First-principles data

formula & space group & case & theory & remark & energy of substitution [eV] \\
\hline
NiAg2Cu5 & Pmmm & Zn substituting for Cu (next to 2 Ag and 10 Cu), 1 in 20 & DFT-LDA & doubtful: it includes the strain energy of another functional's geometry & -0.43 \\
AlB2-type TiB$_{2}$ & P6/mmm & germanium dopant on a titanium site (Ge$_{Ti}$), 1 in 8 & MACE-MPA-0 (machine-learned potential) & - & 6.46 \\
Hf$_{3}$ZrO & P1 & carbon dopant on an oxygen site (C$_{O}$) (next to 5 Hf and 1 Zr), 1 in 6 & HSE06 hybrid DFT & - & 3.42 \\
Lu2Ge2O7 & C2/m & N substituting for O (site 3 of 3), 1 in 21 & HSE06 hybrid DFT & - & 5.08 \\